DFT (r2SCAN) gives a sheet of PtPI (+1% biaxial strain in its plane) (remark: doubtful) an IP of 4.62 eV.